Simulation summary

## NaSr2TcH6 (Fm-3m)
r2SCAN results
highest zero-field quadrupole resonance frequency of the H nuclei: 0.052 MHz

## Fr2KInBr6 (Fm-3m)
r2SCAN+rVV10 results
highest zero-field quadrupole resonance frequency of the Br nuclei: 86.8 MHz

## Sr2NiAsO6 (Fm-3m)
r2SCAN+U results
highest zero-field quadrupole resonance frequency of the O nuclei: 1.80 MHz

## LiPbMnCl6 (P-31c)
r2SCAN+U results
highest zero-field quadrupole resonance frequency of the Mn nuclei: 0.259 MHz
Vzz(Cl): 13.4 ×10²¹ V/m²
EFG asymmetry parameter η at the Cl site: 0.56
modulus of the chlorine nuclear quadrupole coupling e²Qq/h: 26.4 MHz
highest zero-field quadrupole resonance frequency of the Cl nuclei: 13.9 MHz

## Ba2GdPaO6 (Fm-3m)
r2SCAN results
highest zero-field quadrupole resonance frequency of the O nuclei: 0.539 MHz

## RaHCl (P4/nmm)
r2SCAN+rVV10 results
highest zero-field quadrupole resonance frequency of the Cl nuclei: 0.843 MHz

## ordered K0.5Li0.5BeCl3 (R-3)
r2SCAN+rVV10 results
highest zero-field quadrupole resonance frequency of the Cl nuclei: 9.39 MHz

## RbK2CoH6 (Fm-3m)
r2SCAN results
highest zero-field quadrupole resonance frequency of the H nuclei: 0.062 MHz

## NaGdFeH6 (F-43m)
r2SCAN results
highest zero-field quadrupole resonance frequency of the H nuclei: 0.048 MHz

## Rb2NaVBr6 (Fm-3m)
r2SCAN+U+rVV10 results
highest zero-field quadrupole resonance frequency of the Br nuclei: 75.5 MHz

## Fr2AgBiI6 (Fm-3m)
r2SCAN+rVV10 results
highest zero-field quadrupole resonance frequency of the I nuclei: 231 MHz

## LaMn3Ti4O12 (Im-3)
r2SCAN+U results
highest zero-field quadrupole resonance frequency of the O nuclei: 0.185 MHz

## Fr2LiLaI6 (Fm-3m)
r2SCAN+rVV10 results
highest zero-field quadrupole resonance frequency of the I nuclei: 51.6 MHz

## Nb4SnB2As (P-6m2)
r2SCAN results
highest zero-field quadrupole resonance frequency of the As nuclei: 17.1 MHz

## Ba2ZnNbO6 (Fm-3m)
r2SCAN results
highest zero-field quadrupole resonance frequency of the O nuclei: 0.818 MHz

## Ba2RuIrGa6 (Fm-3m)
r2SCAN results
highest zero-field quadrupole resonance frequency of the Ga nuclei: 42.6 MHz

## Fr2AuSbCl6 (Fm-3m)
r2SCAN+rVV10 results
highest zero-field quadrupole resonance frequency of the Cl nuclei: 15.6 MHz

## Rb2LiCmCl6 (Fm-3m)
r2SCAN+rVV10 results
highest zero-field quadrupole resonance frequency of the Cl nuclei: 2.99 MHz

## K2CeTeO6 (Fm-3m)
r2SCAN results
highest zero-field quadrupole resonance frequency of the O nuclei: 2.04 MHz

## Ba2MgFeO6 (Fm-3m)
r2SCAN+U results
highest zero-field quadrupole resonance frequency of the O nuclei: 1.61 MHz

## Rb2NaLuCl6 (Fm-3m)
r2SCAN+rVV10 results
highest zero-field quadrupole resonance frequency of the Cl nuclei: 3.41 MHz

## Ba2ScPaO6 (Fm-3m)
r2SCAN results
highest zero-field quadrupole resonance frequency of the O nuclei: 0.282 MHz

## K2LaAtO6 (Fm-3m)
r2SCAN results
highest zero-field quadrupole resonance frequency of the O nuclei: 2.62 MHz

## LiAc2TaS6 (R-3)
r2SCAN results
highest zero-field quadrupole resonance frequency of the Ta nuclei: 72.4 MHz
Vzz(S): 2.39 ×10²¹ V/m²
EFG asymmetry parameter η at the S site: 0.72
modulus of the sulfur nuclear quadrupole coupling e²Qq/h: 4.02 MHz
highest zero-field quadrupole resonance frequency of the S nuclei: 2.18 MHz